Q: What does GGA-PBEsol give for HfV₃N₄ (Pm3̄m)?
A: The theoretical density is 8.607 g/cm^3, the mean nearest-neighbour (NN) spacing is 2.106 angstrom, the a-axis lattice constant is 4.212 angstrom and the average V-site bond length (6 nearest neighbors) is 2.106 angstrom.